First-principles data

DFT (PBEsol) run on NbVFe2 (P4/mmm), W substituting for vanadium (W_{V}), 1 in 8 (remark: doubtful: it relaxed to a cell whose proportions differ from the given one's by over 8%) finished: substitution energy = 0.72 eV
vdW-DF run on LaPd5P (P4/mmm), Ba substituting for La, 1 in 4 (remark: doubtful: it includes the strain energy of another functional's geometry) finished: substitution energy = 1.57 eV
DFT (PBEsol) run on ilmenite-type MgSnO3 (R-3) finished: volume = 11.4 Å³ per atom
r2SCAN+SOC run on Ca2Pd4CuAs3 (P-4m2), neutral Pd-site vacancy (VPd) (site 1 of 3), 30-atom cell, from the pure elements (remark: doubtful: it includes the strain energy of another functional's geometry) finished: defect formation energy = 1.03 eV